Crystal & Space group & Theory & Result \\
\hline
rhombohedral Ta$_2$BSe$_2$ & R$\bar{3}$m, no. 166 & r²SCAN+rVV10 & computed E$_{gap}$ 0.00 eV \\
CaThGa4 & P6/mmm & PBEsol & magnetic moment 0.00 μB/atom \\
AgMgVO4 & Cmcm & r²SCAN+rVV10 & formation enthalpy -2.25 eV per atom \\
trigonal Cr$_2$UO$_6$ & P$\bar{3}$1m, no. 162 & r²SCAN & computed min. direct gap 0.88 eV \\